DFT results

Formula; Symmetry; System; Functional; Remark; Result
SnPbGe2Te6; P312; -; optB86b-vdW; -; electronic density of states near the Fermi level (within about 0.4 eV) 0.413 states/eV per atom
CrB-type VB; Cmcm; uniaxial [010] strain of -2.4%; LDA; -; "electronic density of states near the Fermi level (within about 0.2 eV) 0.296 states/eV per atom; average v_F 3.894 10⁵ m/s"
Co5Pd; P-3m1; at a pressure of 15 GPa; r2SCAN; -; "electronic density of states near the Fermi level (within about 0.2 eV) 0.766 states/eV per atom; spin polarisation in the vicinity of the Fermi level -63.42 %; maximum atom-resolved spin moment 1.961 μ_B"
LaTiPt2Al; I-4m2; on the lattice of SrTiPt2Al; r2SCAN-L; -; electronic density of states near the Fermi level (within about 0.2 eV) 1.086 states/eV per atom
Co4AlIn2Ge; Pmmm; -; optB86b-vdW; -; "electronic density of states near the Fermi level (within about 0.4 eV) 0.646 states/eV per atom; spin polarisation in the vicinity of the Fermi level 6.44 %; maximum atom-resolved spin moment 0.586 μ_B"
BaLuO6Br; P312; -; HSE06; -; calculated lowest direct band-gap energy E_dir 2.938 eV
ScBS3; C2/m; -; HSE06; -; calculated VBM–CBM gap 2.00 eV
K3ClBr2; P-3m1; -; PBEsol; without LO-TO splitting; highest phonon wavenumber at q = 0 (without LO–TO splitting) 165 cm-1